We ran r2SCAN+rVV10 on a nonpolar o-phase (Pbcn) Hf0.5Zr0.5O2 (111) film with 5 layers of metal ions and vacuum on both sides (hkl relative to a 4.9 Å × 5.7 Å × 5.2 Å cell, alternating Hf and Zr cation planes, each surface covered with 2 H2O per 48 Å² cell) (remark: not checked against measurements; sensitive to the arrangement of H) and found that its change from the bulk in the spacing between cation layers 1 and 2 (counted from the face with the higher vacuum level) is 0.6 %, its change from the bulk in the spacing between cation layers 2 and 3 (counted from the face with the higher vacuum level) is 0.2 %, its change from the bulk in the spacing between cation layers 3 and 4 (counted from the face with the higher vacuum level) is 0.2 % and its change from the bulk in the spacing between cation layers 4 and 5 (counted from the face with the higher vacuum level) is 0.6 %.

When a freestanding (110)-oriented tetragonal ZrO2 (P42/nmc) thin film with a thickness of 6 cation layers (indexed with a = 3.6 Å, b = 3.6 Å, c = 5.2 Å, O adatoms in a peroxo configuration, 1 per 26 Å² cell on each face) is calculated with r2SCAN+rVV10 (remark: not checked against measurements; it may have no barrier to the lower form; only metastable), the change from the bulk in the spacing between cation layers 1 and 2 (counted from the surface, mean of both faces) is 1.0 %, the change from the bulk in the spacing between cation layers 2 and 3 (counted from the surface, mean of both faces) is 0.9 % and the change from the bulk in the spacing between cation layers 3 and 4 (counted from the surface, mean of both faces) is 0.4 %.

We ran r2SCAN+rVV10 on a freestanding HfO2 membrane with (011) faces and 8 cation layers, derived from the monoclinic P21/c polymorph (1 O per face in a 37 Å² surface unit cell, each replaced with 2 Cl) (remark: not checked against measurements) and found that its change from the bulk in the spacing between cation layers 1 and 2 (counted from the surface, mean of both faces) is -4.1 %, its change from the bulk in the spacing between cation layers 2 and 3 (counted from the surface, mean of both faces) is 0.7 %, its change from the bulk in the spacing between cation layers 3 and 4 (counted from the surface, mean of both faces) is -0.3 % and its change from the bulk in the spacing between cation layers 4 and 5 (counted from the surface, mean of both faces) is 0.8 %.

We ran r2SCAN+rVV10 on I41/amd TiO2 (anatase) as a freestanding (101) slab 6 cation layers thick (surface cell: 2 × 1, adsorbates: none) (remark: this method missed its lab check) and found that its change from the bulk in the spacing between cation layers 1 and 2 (counted from the surface, mean of both faces) is 0.3 %, its change from the bulk in the spacing between cation layers 2 and 3 (counted from the surface, mean of both faces) is -0.3 % and its change from the bulk in the spacing between cation layers 3 and 4 (counted from the surface, mean of both faces) is -0.3 %.